Simulation summary

transition-state theory on ωB97M-V//r2SCAN+rVV10 gives the ligand transfer F* + BCl3 → Cl* + BFCl2, which hands Cl to a top Hf atom (originally bonded to 5 F and 1 O) on amorphous HfO2 with 6.7 F per nm² (1.19 nm² cell) (remark: r2SCAN+rVV10 missed its lab check on barriers; a higher saddle may lie on the way; a lower path may exist; much of the barrier may be the way back from a partly reacted state; one patch of a glass that a learned potential made; the barrier may be largely the molecule's release from another site; the surface is metastable, as it has a lower form) a log10 of the rate of passing over the activation barrier in s⁻¹ per available site, gas reactant at 1 Torr, 250 °C of 2.4, a log10 of the rate of passing over the activation barrier in s⁻¹ per available site, gas reactant at 1 Torr, 350 °C of 2.3, a log10 k_ads→TS (s⁻¹) at 150 °C, adsorbed state as reactant of -0.3, a log10 k_ads→TS (s⁻¹) at 250 °C, adsorbed state as reactant of 2.5 and a log10 k_ads→TS (s⁻¹) at 350 °C, adsorbed state as reactant of 4.3.